Calculated properties

1. YRuIn5 in P4/mmm, neutral Vac_Ru, 28-atom cell, from the pure elements: DFT-r2SCAN E_form 0.59 eV
2. ordered CdS0.2Te0.8 in Cm, Se_Te (site 2 of 4), 1 in 12: DFT (LDA) (remark: doubtful: it includes the strain energy of another functional's geometry) substitution energy E_sub -0.37 eV
3. LaSAt in R-3m, Cl_S, 1 in 8: optB88-vdW (remark: doubtful: it includes the strain energy of another functional's geometry) substitution energy E_sub 0.61 eV
4. Ti6CuTe2 in P-62m: DFT-PBEsol softest optical mode frequency at q = 0 (negative if unstable) 99.96 cm^-1
5. Ir2ZnGa in Fm-3m, In_Ga, 1 in 8: DFT-PBEsol near-Fermi-level density of states (DOS, window half-width ≈ 0.4 eV) 0.319 states/eV per atom
6. AlIn2Ga3As2Sb4 in C222: SevenNet-l3i5 (machine-learned potential) E_f 0.03 eV atom⁻¹
7. 1T-HfTe2 in P-3m1, Pd_Hf, 1 in 9: r2SCAN+rVV10 substitution energy E_sub 2.71 eV
8. TiMoAl2(100) surface in Imm2, 12.2 Å film: WC work function Φ 3.75 eV
9. Pd8Au3, (100) film, about 8 Å thick ({510} on the underlying cubic axes), with Ni for the outermost Pd: DFT-r2SCAN magnetic moment per atom 0.22 Bohr magnetons per atom
10. ZrNb3CN3 in P3m1: MS-B86bl (remark: doubtful: it includes the strain energy of another functional's geometry) E_f -1.04 eV atom⁻¹
11. MoRuAl4(100) surface in Cmmm, 9.0 Å film: PET-OMat-S (machine-learned potential) surface energy per unit area 1.57 J/m^2
12. ScBiO3(001) surface in P21/c, 11.3 Å film: DFT-HSE06 calculated Eg^dir 4.209 eV